Computed values

We ran r2SCAN meta-GGA on Hf substituting for Y in YRhH6 (space group R-3m) (1 in 8) and found that its ΔE_sub is 3.1 eV.

We ran mBEEF on Au at the Ru position (Au(Ru)) in cubic WRu12 (space group Im-3) (sublattice concentration 1/24) (remark: doubtful: it includes the strain energy of another functional's geometry) and found that its ΔE_sub is 0.4 eV.

We ran HSE06 hybrid DFT on Mg at the Co position (Mg(Co)) in tetragonal Co2ZrSi2 (space group I4/mmm) (sublattice concentration 1/10) and found that its ΔE_sub is 2.3 eV.

When Pt at the Pd position (Pt(Pd)) in CsCl-type PdAl (sublattice concentration 1/16) is calculated with MACE-MPA-0 (machine-learned potential), the ΔE_sub is -0.2 eV.

When Hg at the Ga position (Hg(Ga)) in orthorhombic Mg2GaSbN4 (space group Pmn2_1) (sublattice concentration 1/4) is calculated with DFT (PBEsol), the ΔE_sub is 4.6 eV.

When N at the O position (N(O)) (site 1 of 3) in monoclinic CaRuBi2O8 (space group P2/m) (sublattice concentration 1/16) is calculated with HSE06 hybrid DFT (remark: doubtful: it includes the strain energy of another functional's geometry), the ΔE_sub is 4.7 eV.

We ran DFT (PBEsol) on P substituting for S (site 1 of 2) in Zn3S2Se (space group P63mc) (1 in 16) and found that its ΔE_sub is 2.2 eV.

We ran PET-OMat-S (machine-learned potential) on Cu at the Rh position (Cu(Rh)) in cubic FeRh2In (space group Fm-3m) (sublattice concentration 1/16) and found that its ΔE_sub is 0.8 eV.

When In at the Hg position (In(Hg)) in tetragonal HgZnSe2 (space group I-42d) (sublattice concentration 1/10) is calculated with optB88-vdW (remark: doubtful: it includes the strain energy of another functional's geometry), the ΔE_sub is -0.5 eV.

When Ta substituting for Zr (site 2 of 3) in Hf5Zr3C8 (space group P3m1) (1 in 9) is calculated with PET-OMat-S (machine-learned potential), the ΔE_sub is 0.2 eV.

When Sc at the Au position (Sc(Au)) in L12 AuCu3 (space group Pm-3m) (sublattice concentration 1/8) is calculated with PET-OMAD-S (machine-learned potential), the ΔE_sub is -0.4 eV.

We ran rVV10 on As at the Se position (As(Se)) (site 6 of 6) in trigonal TiSnTaSe6 (space group P3m1) (sublattice concentration 1/24) (remark: doubtful) and found that its ΔE_sub is 1.0 eV.

When W substituting for Ca in CaMgY2 (space group P4mm) (1 in 8) is calculated with PET-OMAD-S (machine-learned potential), the ΔE_sub is 2.9 eV.

We ran DFT-LDA on Al at the Zn position (Al(Zn)) in tetragonal ZnNi2Se4 (space group I4_1/amd) (sublattice concentration 1/4) (remark: doubtful: it includes the strain energy of another functional's geometry) and found that its ΔE_sub is -0.5 eV.

When Ga at the Zn position (Ga(Zn)) in hexagonal Sc3Cu2Zn3 (space group P-62m) (sublattice concentration 1/9) is calculated with DFT (PBEsol), the ΔE_sub is -0.6 eV.

When Ge at the Ga position (Ge(Ga)) (site 2 of 2) in rhombohedral In3GaO6 (space group R-3) (sublattice concentration 1/4) is calculated with r²SCAN+D3(BJ)-ATM (remark: doubtful), the ΔE_sub is 1.5 eV.